Mg2GaVO6 in R3, on the lattice of Mg2InVO6 by r2SCAN meta-GGA => electron effective mass m* 1.31 m_e
Ba2Sr4N3H3 in C2/m, +1.5% biaxial strain in the (010) plane, other dimensions held by r2SCAN meta-GGA => electron effective mass m* 0.61 m_e
Cd1 I6 K2 Sn1 in R3 by DFT (PBEsol) => electron effective mass m* 0.36 m_e
C2 Cl2 F1 N1 S1 in P2₁2₁2₁ by r²SCAN+D3(BJ) => electron effective mass m* 2.59 m_e